[r2SCAN] Sr2ScNbO6 (strontium scandium niobium oxide) in #14, (11-1) face: surface energy = 1.2 J/m²
[HSE06] Sr15MgSn16O48 in I-42m: formation energy = -2.2 eV per atom
[r²SCAN+rVV10] Ge5As2Te8 in P-3m1, neutral Ge vacancy, Ge-rich: formation energy = -0.4 eV
[r2SCAN] Sc3TeSe in P21/m: volume = 23 Å³ per atom
[HSE06] corundum-type Mg4Ta2O9 in P-3c1: calculated band gap = 6.0 eV
[r2SCAN] Gd3Ta12SbO36(11-2) surface in #8: surface energy = 1.4 J/m²
[r2SCAN] LaAu2Al2 in P4/nmm: density = 9.37 g/cm³, energy above competing phases = -43 meV/atom, cohesive energy = 4.42 eV/atom, states at Fermi level = 0.54 per eV per atom
[HSEsol] In4GeS4 in #205: calculated band gap = 2.1 eV
[TASK] ordered CdGeAs1.5P0.5 in #5: calculated excess of the least direct gap over the band gap in TASK = 0.00 eV
[r2SCAN] ReBe4Cd3Sn8P16 in #82: shear modulus = 38 GPa, Young's modulus = 96 GPa
[r2SCAN] LaNb2O6 in C2/m: elongation of the equilibrium shape = 1.33, flatness of the equilibrium shape = 1.24, share of the equilibrium shape on its main form of face = 31 %, mean surface energy of the equilibrium shape = 0.745 J/m², formation energy of a 5 nm particle = -3.053 eV per atom
[r2SCAN] Sc5SbTe5 in Cm: shear modulus = 35 GPa, Young's modulus = 86 GPa
[G0W0 with spin-orbit coupling] Bi4Sb2S9 in #15: calculated band gap = 1.7 eV
[r²SCAN+rVV10] BiMoO4 (bismuth molybdenum oxide) in #14: formation energy = -1.8 eV per atom
[r²SCAN+U] Ba3Mo2O9 in R-3c: calculated band gap = 3.2 eV
[r2SCAN] Fe3Ni12Ge (iron nickel germanide) in #123, (112) face: work function = 4.5 eV
[r²SCAN+rVV10] Ta3Te2 (tantalum telluride) in #139: elongation of the equilibrium shape = 1, flatness of the equilibrium shape = 4.3, share of the equilibrium shape on its main form of face = 66 %, mean surface energy of the equilibrium shape = 0.55 J/m², formation energy of a 5 nm particle = -0.151 eV per atom, sphericity of the equilibrium shape = 0.67
[r²SCAN+rVV10] 2-MnP4 in P-1: bulk modulus = 148 GPa
[r²SCAN+rVV10] Y6CN2(20-3) surface in #12: surface energy = 1.3 J/m²
[r2SCAN] BiGa2S4 in P4/nnc, (110) surface: surface energy = 0.3 J/m²
[r2SCAN] Sc3AlO6 (scandium aluminum oxide) in #206: volume = 11 Å³ per atom
[r2SCAN] ordered Mg0.5Hg0.5SiP2 in #82: bulk modulus = 82 GPa
[r2SCAN] CsGdSiS4 in #19: formation energy = -1.7 eV per atom
[r²SCAN+rVV10] Bi-II(010) surface (remark: perhaps lowered by a distortion): surface energy = 0.4 J/m²; vs measured: Bi (phase not stated): mean surface energy = 0.501 J/m² (509 to 518 K)